Calculated properties

Crystal & Space group & System & Functional & Remark & Result & experiment \\
\hline
TiAu2 & No. 139 & (001) slab, 12.7 Å slab & GGA-PBEsol & - & specific surface energy 1.96 J/m^2 & - \\
AlB2-type MnB2 & - & neutral B interstitial (B_i), supercell of 24 atoms & GGA-PBE & - & maximum displacement of a host atom from its unrelaxed position 0.404 angstrom & - \\
MnCo3 & No. 47 & (110) slab, 8.1 Å slab & GGA-PBE & - & net magnetization 2.00 μB/atom & - \\
Cs2TeSe2 & No. 36 & - & GGA-PBE & - & theoretical band gap 0.80 eV & - \\
Mo2WO9 & No. 164 & - & r²SCAN & doubtful & average electron effective mass 0.23 m_0 & - \\
LaLuO3 & No. 156 & (11-20) slab, 7.5 Å slab & HSE06@PBE & - & theoretical minimum vertical band gap 4.646 eV & bulk LaLuO3 (perovskite, Pnma): optical gap 5.6 eV \\
K3NaIn2Al2 & No. 115 & - & GGA-PBEsol & - & D_calc 3.245 g cm⁻³; mean nearest-neighbour distance 3.246 angstrom; lattice constant a 5.341 angstrom; c lattice constant 7.602 angstrom; average distance d_avg from Na to the 8 nearest atoms 3.243 angstrom; average distance d_avg from K to the 8 nearest atoms 3.290 angstrom & - \\
α-PbO & P4/nmm & sheet, 3 layers & rev-vdW-DF2 & - & mean nearest-neighbour distance 2.339 angstrom; thickness between the outermost atoms 12.72 angstrom; mean interlayer distance 5.160 angstrom & - \\
Al3InGa2P2Sb4 & C2 & - & PET-MAD-S 1.6 (machine-learned potential) & - & E_f -0.32 eV atom⁻¹ & - \\
VTaO4 & F222 & - & r²SCAN & - & density of states within about 0.4 eV of the Fermi energy 0.266 states/eV per atom; spin polarization near the Fermi level 95.42 %; largest on-site spin moment 1.878 Bohr magnetons & - \\
HfTiSe4 & No. 12 & two-dimensional crystal, 1L & PBE+D3(BJ) & - & electron work function 5.21 eV & - \\
ZrGa2-type TiAl2 & - & (010) slab, 18.1 Å slab & WC & doubtful: it includes the strain energy of another functional's geometry & specific surface energy 1.71 J/m^2 & - \\